Simulation summary

When B4Rh2U (Immm) (spin-restricted) is calculated with r2SCAN meta-GGA, the E_form is -0.4 eV/atom. When cesium hexafluorotantalate(V) (R-3m) is calculated with DFT (PBE), the V/N is 21 Å^3/atom. We ran DFT (PBE) on InPd9 (Amm2) and found that its V/N is 16 Å^3/atom. When AlLa2NiO6 (P21/c) is calculated with r²SCAN+U (remark: the magnetic order is undecided), the maximum local magnetic moment is 1.47 Bohr magnetons, the magnetisation μ0M is 0.10 T and the energy of the lowest non-ferromagnetic order relative to the ferromagnetic state is 0.0 meV per magnetic atom.